Q: What does PET-OMat-S (machine-learned potential) give for Nb₄Mo₂C₃ (P3m1)?
A: The atomic volume is 14 A^3/atom.